Computed values

* Pd$_6$SSnTe [I4mm]: DFT (r2SCAN) field gradient Vzz (Sn) -3.00 ×10²¹ V/m², field gradient's asymmetry (Sn) 0.00, field gradient Vzz (Te) -7.37 ×10²¹ V/m², field gradient's asymmetry (Te) 0.00, field gradient Vzz (S) 2.28 ×10²¹ V/m², field gradient's asymmetry (S) 0.00
* Ag$_4$CaPd [F$\bar{4}$3m]: DFT (r2SCAN) field gradient Vzz (Ca) 0.00 ×10²¹ V/m², field gradient Vzz (Pd) 0.00 ×10²¹ V/m², field gradient Vzz (Ag) -8.94 ×10²¹ V/m², field gradient's asymmetry (Ag) 0.00
* Br$_6$CeFr$_2$Na [Fm$\bar{3}$m]: r²SCAN+U field gradient Vzz (Fr) 0.00 ×10²¹ V/m², field gradient Vzz (Na) 0.00 ×10²¹ V/m², field gradient Vzz (Ce) 0.00 ×10²¹ V/m², field gradient Vzz (Br) 5.96 ×10²¹ V/m², field gradient's asymmetry (Br) 0.00, quadrupole coupling size (Br) 44.5 MHz
* Mn3Pd20P6 [Fm-3m]: DFT (r2SCAN) field gradient Vzz (P) 1.80 ×10²¹ V/m², field gradient's asymmetry (P) 0.01
* Au$_2$GeS$_3$ [Cmc2$_1$]: r²SCAN+rVV10 field gradient Vzz (Ge) 4.10 ×10²¹ V/m², field gradient's asymmetry (Ge) 0.39, quadrupole coupling size (Ge) 19.4 MHz, highest NQR line (Ge) 3.20 MHz
* Au$_2$SbSn [P4/mmm]: DFT (r2SCAN) field gradient Vzz (Sn) 1.33 ×10²¹ V/m², field gradient's asymmetry (Sn) 0.00, field gradient Vzz (Sb) 3.13 ×10²¹ V/m², field gradient's asymmetry (Sb) 0.00, quadrupole coupling size (Sb) 41.0 MHz, highest NQR line (Sb) 12.3 MHz
* zinc orthotitanate [Fd$\bar{3}$m]: DFT (r2SCAN) field gradient Vzz (Zn) 1.32 ×10²¹ V/m², field gradient's asymmetry (Zn) 0.00, quadrupole coupling size (Zn) 3.89 MHz, highest NQR line (Zn) 1.17 MHz, field gradient Vzz (Ti) 0.00 ×10²¹ V/m², field gradient Vzz (O) 2.13 ×10²¹ V/m²
* Sr3Pd4Sn2As2 [P-3m1]: DFT (r2SCAN) field gradient Vzz (Sn) 2.56 ×10²¹ V/m², field gradient's asymmetry (Sn) 0.00, field gradient Vzz (As) -7.10 ×10²¹ V/m², field gradient's asymmetry (As) 0.00, quadrupole coupling size (As) 53.4 MHz, highest NQR line (As) 26.7 MHz
* aluminum tantalate [P2$_1$/c]: DFT (r2SCAN) field gradient Vzz (Al) 0.39 ×10²¹ V/m², field gradient's asymmetry (Al) 0.97, quadrupole coupling size (Al) 1.40 MHz, highest NQR line (Al) 0.371 MHz, field gradient Vzz (Ta) -27.9 ×10²¹ V/m², field gradient's asymmetry (Ta) 0.29
* BiLaOZn [P4/nmm]: DFT (r2SCAN) field gradient Vzz (La) 12.3 ×10²¹ V/m², field gradient's asymmetry (La) 0.00, quadrupole coupling size (La) 61.2 MHz, highest NQR line (La) 13.1 MHz, field gradient Vzz (Zn) -1.21 ×10²¹ V/m², field gradient's asymmetry (Zn) 0.00
* Tl2MoO2F4 [Ama2]: DFT (r2SCAN) field gradient Vzz (Mo) 10.9 ×10²¹ V/m², field gradient's asymmetry (Mo) 0.54, quadrupole coupling size (Mo) 5.78 MHz, highest NQR line (Mo) 1.65 MHz, field gradient Vzz (O) 5.50 ×10²¹ V/m², field gradient's asymmetry (O) 0.22
* Ti4CuSnC2 [P-6m2]: DFT (r2SCAN) field gradient Vzz (Cu) -4.13 ×10²¹ V/m², field gradient's asymmetry (Cu) 0.00, quadrupole coupling size (Cu) 22.0 MHz, highest NQR line (Cu) 11.0 MHz, field gradient Vzz (Sn) -28.9 ×10²¹ V/m², field gradient's asymmetry (Sn) 0.00
* Cl$_6$KMgSc [P$\bar{3}$1c]: r²SCAN+rVV10 field gradient Vzz (Cl) -5.00 ×10²¹ V/m², field gradient's asymmetry (Cl) 0.57, quadrupole coupling size (Cl) 9.87 MHz, highest NQR line (Cl) 5.20 MHz
* ordered Rb$_{0.25}$K$_{0.5}$Li$_{0.25}$Pb [Cmcm]: DFT (r2SCAN) field gradient Vzz (Rb) -1.10 ×10²¹ V/m², field gradient's asymmetry (Rb) 0.62, quadrupole coupling size (Rb) 3.57 MHz, highest NQR line (Rb) 1.89 MHz, field gradient Vzz (K) -0.94 ×10²¹ V/m², field gradient's asymmetry (K) 0.59
* Ca$_2$CoGe$_4$Ni$_3$ [P$\bar{4}$m2]: DFT (r2SCAN) field gradient Vzz (Ca) 0.64 ×10²¹ V/m², field gradient's asymmetry (Ca) 0.31, quadrupole coupling size (Ca) 0.631 MHz, highest NQR line (Ca) 0.134 MHz, field gradient Vzz (Co) -1.39 ×10²¹ V/m², field gradient's asymmetry (Co) 0.00
* AgBrH$_3$N [P2$_1$/m]: r²SCAN+rVV10 field gradient Vzz (Ag) -18.5 ×10²¹ V/m², field gradient's asymmetry (Ag) 0.33, field gradient Vzz (N) -4.88 ×10²¹ V/m², field gradient's asymmetry (N) 0.04, quadrupole coupling size (N) 2.41 MHz, highest NQR line (N) 1.83 MHz